The N interstitial (N_i) in HfZrO4 (hafnium zirconate) [#7] (polar o-phase, alternating Hf/Zr (001) layers, q = -1, 3-coordinate O site, defect point group C1) was studied in PBEsol at r2SCAN's lattice, where its nitrogen–oxygen bond distance in the defect center equals 1.461 Å.